formula & symmetry & functional & remark & formation energy from the elements [eV atom⁻¹] \\
\hline
GaCuLi$_{6}$ & #187 & r2SCAN+D3(BJ) & doubtful: it includes the strain energy of another functional's geometry & -0.09 \\
AgRb$_{2}$SbBr$_{6}$ & #225 & LAK & doubtful: it includes the strain energy of another functional's geometry & -1.34 \\
Sn2GePb2 & Imm2 & r2SCAN+rVV10 & - & 0.18 \\
AgPd2AuSn2 & P3m1 & LDA & doubtful: it includes the strain energy of another functional's geometry & -0.24 \\
Ni$_{3}$WLi$_{2}$O$_{8}$ & #186 & PBE+U & - & -1.70 \\
Ag$_{2}$Li & #164 & optB88-vdW & - & -0.12 \\
Al$_{2}$YN$_{3}$ & #164 & r²SCAN & - & -1.35 \\
AgLiH$_{2}$O$_{2}$ & #6 & GGA-PBE & - & -0.94 \\
GaB2N3 & C2/m & LDA & - & -0.94 \\
GaAuSSe & #160 & PBE+D3(BJ) & - & -0.09 \\
ZrHfSi2 & Pmc21 & LAK & doubtful: it includes the strain energy of another functional's geometry & -0.84 \\
In$_{3}$Te$_{2}$S & #164 & r²SCAN & - & -0.41 \\